First-principles data

Crystal  Case  Theory  Remark  Result
isolated neutral Na–La diatomic system  lowest electronic state found, classical scattering, repulsive part of the potential, vs. center-of-mass energy  scalar-relativistic ωB97M-V  not checked against measurements  momentum-transfer cross section (at 100 eV) 3.92 Å²; momentum-transfer cross section (at 300 eV) 2.21 Å²; momentum-transfer cross section (at 1000 eV) 1.12 Å²; momentum-transfer cross section (at 3000 eV) 0.527 Å²
isolated neutral Ge–Ru diatomic system  lowest electronic state found, classical scattering, repulsive part of the potential, vs. center-of-mass energy  scalar-relativistic MP2  not checked against measurements; far from CCSD(T), as second order isn't enough  momentum-transfer cross section (at 100 eV) 4.27 Å²
an isolated pair of neutral Mo and Sb atoms  lowest electronic state found, classical scattering by the repulsive part of the potential, by centre-of-mass energy  scalar-relativistic LDA  not checked against measurements  momentum-transfer cross section (at 100 eV) 5.38 Å²; momentum-transfer cross section (at 300 eV) 3.39 Å²; momentum-transfer cross section (at 1000 eV) 1.88 Å²; momentum-transfer cross section (at 3000 eV) 1.02 Å²
an isolated pair of neutral Na and Zn atoms  lowest electronic state found, classical scattering by the repulsive part of the potential, by centre-of-mass energy  scalar-relativistic MP2  not checked against measurements  momentum-transfer cross section (at 100 eV) 2.79 Å²; momentum-transfer cross section (at 300 eV) 1.64 Å²; momentum-transfer cross section (at 1000 eV) 0.775 Å²; momentum-transfer cross section (at 3000 eV) 0.354 Å²
isolated neutral Cl–Ir diatomic system  lowest electronic state found, classical scattering, repulsive part of the potential, vs. center-of-mass energy  scalar-relativistic PBE0  not checked against measurements  momentum-transfer cross section (at 100 eV) 4.01 Å²; momentum-transfer cross section (at 300 eV) 2.58 Å²; momentum-transfer cross section (at 1000 eV) 1.41 Å²; momentum-transfer cross section (at 3000 eV) 0.727 Å²
isolated neutral H–Na diatomic system  lowest electronic state found, classical scattering, repulsive part of the potential, vs. center-of-mass energy  scalar-relativistic PBE0  not checked against measurements  momentum-transfer cross section (at 100 eV) 0.466 Å²; momentum-transfer cross section (at 300 eV) 0.184 Å²; momentum-transfer cross section (at 1000 eV) 0.0525 Å²
isolated neutral F–Lu diatomic system  lowest electronic state found, classical scattering, repulsive part of the potential, vs. center-of-mass energy  scalar-relativistic LDA  not checked against measurements  momentum-transfer cross section (at 100 eV) 2.84 Å²; momentum-transfer cross section (at 300 eV) 1.77 Å²; momentum-transfer cross section (at 1000 eV) 0.945 Å²; momentum-transfer cross section (at 3000 eV) 0.467 Å²
an isolated pair of neutral N and As atoms  lowest electronic state found, classical scattering by the repulsive part of the potential, by centre-of-mass energy  scalar-relativistic Hartree-Fock  not checked against measurements  momentum-transfer cross section (at 100 eV) 2.46 Å²; momentum-transfer cross section (at 300 eV) 1.37 Å²; momentum-transfer cross section (at 1000 eV) 0.630 Å²; momentum-transfer cross section (at 3000 eV) 0.276 Å²
isolated neutral Ru–Tl diatomic system  lowest electronic state found, classical scattering, repulsive part of the potential, vs. center-of-mass energy  scalar-relativistic MP2  not checked against measurements; less sure, as one determinant describes the pair poorly; far from CCSD(T), as second order isn't enough  momentum-transfer cross section (at 100 eV) 5.58 Å²; momentum-transfer cross section (at 300 eV) 3.63 Å²; momentum-transfer cross section (at 1000 eV) 2.10 Å²
isolated neutral Sn–Hg diatomic system  lowest electronic state found, classical scattering, repulsive part of the potential, vs. center-of-mass energy  scalar-relativistic r2SCAN  not checked against measurements  momentum-transfer cross section (at 100 eV) 5.85 Å²; momentum-transfer cross section (at 300 eV) 3.88 Å²; momentum-transfer cross section (at 1000 eV) 2.23 Å²; momentum-transfer cross section (at 3000 eV) 1.25 Å²
isolated neutral Re–Pt diatomic system  lowest electronic state found, classical scattering, repulsive part of the potential, vs. center-of-mass energy  scalar-relativistic r2SCAN  not checked against measurements  momentum-transfer cross section (at 100 eV) 5.30 Å²; momentum-transfer cross section (at 300 eV) 3.63 Å²; momentum-transfer cross section (at 1000 eV) 2.21 Å²; momentum-transfer cross section (at 3000 eV) 1.31 Å²
isolated neutral Cu–Sb diatomic system  lowest electronic state found, classical scattering, repulsive part of the potential, vs. center-of-mass energy  scalar-relativistic LDA  not checked against measurements  momentum-transfer cross section (at 100 eV) 4.31 Å²; momentum-transfer cross section (at 300 eV) 2.80 Å²; momentum-transfer cross section (at 1000 eV) 1.53 Å²; momentum-transfer cross section (at 3000 eV) 0.815 Å²
an isolated pair of neutral Cs and W atoms  lowest electronic state found, classical scattering by the repulsive part of the potential, by centre-of-mass energy  scalar-relativistic LDA  not checked against measurements  momentum-transfer cross section (at 100 eV) 5.83 Å²; momentum-transfer cross section (at 300 eV) 3.77 Å²; momentum-transfer cross section (at 1000 eV) 2.16 Å²; momentum-transfer cross section (at 3000 eV) 1.22 Å²
isolated neutral Ca–Kr diatomic system  lowest electronic state found, classical scattering, repulsive part of the potential, vs. center-of-mass energy  scalar-relativistic CCSD(T)  not checked against measurements; less sure, as one determinant describes the pair poorly  momentum-transfer cross section (at 100 eV) 4.53 Å²; momentum-transfer cross section (at 300 eV) 2.56 Å²; momentum-transfer cross section (at 1000 eV) 1.22 Å²
an isolated pair of neutral Mg and Hf atoms  lowest electronic state found, classical scattering by the repulsive part of the potential, by centre-of-mass energy  scalar-relativistic CCSD(T)  not checked against measurements; less sure, as one determinant describes the pair poorly  momentum-transfer cross section (at 100 eV) 3.84 Å²; momentum-transfer cross section (at 300 eV) 2.21 Å²; momentum-transfer cross section (at 1000 eV) 1.12 Å²; momentum-transfer cross section (at 3000 eV) 0.566 Å²
isolated neutral Ni–Rb diatomic system  lowest electronic state found, classical scattering, repulsive part of the potential, vs. center-of-mass energy  scalar-relativistic LDA  not checked against measurements  momentum-transfer cross section (at 100 eV) 3.66 Å²; momentum-transfer cross section (at 300 eV) 2.34 Å²; momentum-transfer cross section (at 1000 eV) 1.34 Å²; momentum-transfer cross section (at 3000 eV) 0.689 Å²